Crystal & Symmetry & Method & Minimum energy separation to the next conduction band for states near the CBM [eV] & Electron effective mass in the lightest direction [mₑ] & m*$_{e}$ along the heaviest axis [mₑ] & Magnitude of the exchange splitting of the conduction band edge [eV] & CB to CB+1 separation ΔE at the CBM k-point [eV] & Smallest separation ΔE$_{min}$ to the next band for near-edge hole states [eV] \\
\hline
CaMg$_{7}$Ni$_{2}$O$_{10}$ & C2/m, monoclinic & r²SCAN+U+rVV10 & 0.00 & 1.90 & 32.1 & 0.00 & 0.02 & 0.00 \\
CaMgS2 & Fd-3m & r²SCAN+rVV10 & 0.16 & 0.50 & 0.50 & 0.00 & 0.17 & 0.00 \\